Calculated properties

With DFT (LDA), we obtain for HfZrTiS₃Se₃ (space group R3) (remark: doubtful: it includes the strain energy of another functional's geometry) an energy of mixing from Zr2TiS3Se3 and Hf2TiS3Se3 in the R3 structure of 0.151 meV/atom.